First-principles data

With ωB97M-V//r²SCAN+rVV10, we obtain for the reaction O-H* + Mo(NtBu)2(NMe2)2 → O-Mo(NtBu)2(NMe2)* + HNMe2 (Mo(NtBu)2(NMe2)2 = bis(tert-butylimido)bis(dimethylamido)molybdenum) on amorphous WO$_{3}$ with 4.1 OH/nm² (model of the native oxide on W) (1.46 nm² cell) (remark: not checked against measurements; a structure isn't fully relaxed; one patch of a glass that a learned potential made; other bonds change too; the product isn't quite the equation's) a final-state energy with products adsorbed, relative to reactants at infinite separation of -3.37 eV.

With r²SCAN+rVV10//rev-vdW-DF2, we obtain for the bond scission of adsorbed CH$_{3}$CH$_{2}$CH$_{2}$CH$_{2}$ that gives CH$_{3}$CH$_{2}$CHCH$_{2}$* and H* on rhodium (211) (remark: not checked against measurements; the slab's lower magnetic state isn't used) a ΔE of reaction with adsorbates at infinite separation of -0.63 eV.

Calculations on the elementary step Al(C2H5)2* + RuF5* → Al(C2H5)2F* + RuF4* on Al-terminated RuAl(100) with rev-vdW-DF2 (remark: this method puts whole depositions too far uphill) yield a ΔE of reaction with adsorbates at infinite separation of -2.62 eV.

Calculations on CH$_{3}$N(CH)CH$_{3}$(ads) → CH$_{3}$N(C)CH$_{3}$(ads) + H(ads) on RhAl(110) with mixed Al/Rh termination with RPBE//rev-vdW-DF2 (remark: not checked against measurements) yield a ΔE of reaction with adsorbates at infinite separation of -0.33 eV.

Calculations on the reaction Mo(CO)6 → Mo(CO)5* + CO at a full inhibitor layer of trichloro(propyl)silane (bound by Si(nPr)Cl3 + H* → SiC3H7Cl2* + HCl; 2.7 per nm²) on a-Al$_{2}$O$_{3}$ with a surface OH coverage of 7.2 per nm² (1.11 nm² cell) with optB88-vdW//r²SCAN+rVV10 (remark: not checked against measurements; one patch of a glass that a learned potential made; the slab has a lower form) yield a final-state energy with products adsorbed, relative to reactants at infinite separation of 2.15 eV and an overall reaction energy, separated reactants to separated products of 2.39 eV.

Calculations on the bond scission of adsorbed CCHCH$_{2}$CC that gives CCHCHCC* and H* on ruthenium (0001) with RPBE//rev-vdW-DF2 (remark: not checked against measurements) yield a ΔE of reaction with adsorbates at infinite separation of -0.05 eV.

Calculations on SiHCl* → SiCl* + H* on the Ni/Si-terminated NiSi(010) surface (lattice parameters b < a < c) with r²SCAN+rVV10//rev-vdW-DF2 (remark: not checked against measurements) yield a ΔE of reaction with adsorbates at infinite separation of -0.26 eV.

Calculations on the bond scission of adsorbed MoO$_{3}$ that gives MoO$_{2}$* and O* on molybdenum (110) with rev-vdW-DF2 (remark: this method puts whole depositions too far uphill) yield a ΔE of reaction with adsorbates at infinite separation of -0.80 eV.

Calculations on decomposition of surface-bound cyclo[CH(SiCl$_{3}$)CHCHCHCH] to surface cyclopentadienyl and surface SiCl$_{3}$ on TaSi$_{2}$(10-12) terminated by Si with r²SCAN+rVV10//rev-vdW-DF2 (remark: not checked against measurements) yield a ΔE of reaction with adsorbates at infinite separation of -0.16 eV.

Calculations on the reaction Si-O + HCl → Si-Cl + H-O of one molecule with one Si-O bond in OSG (SiCOH) with one methyl group per Si atom (modeled as Si$_{22}$C$_{22}$O$_{33}$H$_{66}$) (at one 1.61 Å bond picked as typical, with the attacked Si bonded to 3 O and 1 C, and the leaving O to 2 Si at an angle of 149° to the bond) with PBE0-D3(BJ) on r²SCAN+rVV10 geometries (remark: the same calculation in r2SCAN+rVV10 missed its lab check on reaction energies; the glass is a bond-switching model) yield an energy of the product minus that of the free molecule plus the empty glass of 0.44 eV.

Calculations on the reaction O-H* + Ru(EtCp)(NC4H4) → O-Ru(NC4H4)* + EtCpH (Ru(EtCp)(NC4H4) = (ethylcyclopentadienyl)(pyrrolyl)ruthenium) on TiN(111), with a full layer of O in the places of the next N, and H on one O in three (0.93 nm² cell) with optB88-vdW//r²SCAN+rVV10 (remark: not checked against measurements) yield a final-state energy with products adsorbed, relative to reactants at infinite separation of 0.54 eV, an overall reaction energy, separated reactants to separated products of 1.08 eV and a byproduct desorption energy, E$_{des}$ of 0.54 eV.

With r²SCAN+rVV10, we obtain for the reaction O-[C4H12NSi]* + MoCl5 → O-MoCl4* + [C4H12NSi]Cl* at a full inhibitor layer of bis(dimethylamino)dimethylsilane (bound by SiMe2(NMe2)2 + H* → SiC4H12N* + C2H7N; 2.0 per nm²), less one molecule per cell, on amorphous TiO2 with 4.1 OH per nm² (1.46 nm² cell) (remark: not checked against measurements; one patch of a glass that a learned potential made) a final-state energy with products adsorbed, relative to reactants at infinite separation of -0.90 eV.

With rev-vdW-DF2, we obtain for the surface step MoI$_{4}$* + Si* ⟶ MoI$_{3}$* + SiI* on tetragonal MoSi$_{2}$(112) terminated by Si (remark: this method puts whole depositions too far uphill; the surface itself rearranges) a ΔE of reaction with adsorbates at infinite separation of -1.37 eV.

Calculations on the reaction SiHF2* → SiF2* + H* on Si-terminated NbSi2(10-12) with optB88-vdW//rev-vdW-DF2 (remark: not checked against measurements) yield a ΔE of reaction with adsorbates at infinite separation of -0.20 eV.

Calculations on the reaction MoCl4* + H2 → MoHCl3* + HCl on SiOCH modeled as methylated amorphous SiO$_{2}$ with 2.8 Si-CH$_{3}$ and 1.4 OH groups per nm², following O-H* + MoCl$_{5}$ → O-MoCl$_{4}$* + HCl (1.45 nm² cell) with r²SCAN+rVV10 (remark: not checked against measurements; one patch of a glass that a learned potential made; the reference surface relaxed to a lower form; the slab may have a lower form) yield an overall reaction energy, separated reactants to separated products of 0.86 eV.

With rev-vdW-DF2//r²SCAN+rVV10, we obtain for the reaction SnCl4(g) → SnCl3* + Cl* (dissociative adsorption) at two neighbouring rebonded atoms at a step's foot (bare Si and bare Si) on otherwise H-covered Si(001)-2×1 with rebonded SB steps (4.73 nm² cell) (remark: not checked against measurements) a reaction energy from separated reactants to product of -3.50 eV.

With r²SCAN+rVV10//rev-vdW-DF2, we obtain for the step in which adsorbed CHCHCH$_{2}$O and adsorbed O react to give adsorbed CCHCH$_{2}$O and adsorbed OH on Co(0001) (remark: not checked against measurements) a ΔE of reaction with adsorbates at infinite separation of -0.25 eV.

With RPBE//rev-vdW-DF2, we obtain for the bond scission of adsorbed CH$_{3}$CH$_{2}$CH$_{2}$CH$_{2}$ that gives CH$_{3}$CH$_{2}$CH$_{2}$CH* and H* on iridium (111) (remark: not checked against measurements) a ΔE of reaction with adsorbates at infinite separation of -0.15 eV.

Calculations on the elementary step CH$_{2}$CHC* → CHCHC* + H* on the Si-terminated (011) surface of IrSi (axes b < a < c) with optB88-vdW//rev-vdW-DF2 (remark: not checked against measurements) yield a ΔE of reaction with adsorbates at infinite separation of 0.28 eV.

With r²SCAN+rVV10//rev-vdW-DF2, we obtain for the reaction Co(CH3CH(CH3)NCHCNCH(CH3)CH3)(iPr-dad)* → Co(iPr-dad)* + CH3CH(CH3)NCHCNCH(CH3)CH3* on Co/Si-terminated CoSi(100) (iPr-dad: 1,4-diisopropyl-1,4-diazabutadiene) (remark: this method puts whole depositions too far uphill; the energy of spin polarization is rev-vdW-DF2's; the slab's lower magnetic state isn't used) a ΔE of reaction with adsorbates at infinite separation of -0.77 eV.

With r²SCAN+rVV10//rev-vdW-DF2, we obtain for CH$_{3}$N(CH$_{3}$)CHCHN(CH$_{3}$)CH$_{3}$(ads) → CH$_{3}$N(CH$_{2}$)CHCHN(CH$_{3}$)CH$_{3}$(ads) + H(ads) on Ni-terminated δ-Ni$_{2}$Si(100) (axes b < a < c) (remark: not checked against measurements) a ΔE of reaction with adsorbates at infinite separation of 0.15 eV.

Calculations on the reaction SiHI2* → SiHI* + I* on Si-terminated C54-TiSi2(111) with RPBE//rev-vdW-DF2 (remark: not checked against measurements) yield a ΔE of reaction with adsorbates at infinite separation of -0.28 eV.

With ωB97M-V//r²SCAN+rVV10, we obtain for the ligand transfer F* + BCl3 → Cl* + BFCl2, which hands Cl to a top Hf atom (originally bonded to 5 F and 3 O) on fluorinated monoclinic HfO2(-111), with 18.3 F per nm² (1.31 nm² cell) (remark: not checked against measurements; a surface atom is also pulled from its site; the starting site has a lower form; the surface is metastable, as it has a lower form) a final-state energy before desorption, relative to the separated reactants of -0.14 eV.

Calculations on CNH$_{2}$* → NH$_{2}$* + C* on Ni(111) with r²SCAN+rVV10//rev-vdW-DF2 (remark: not checked against measurements) yield a ΔE of reaction with adsorbates at infinite separation of 0.49 eV.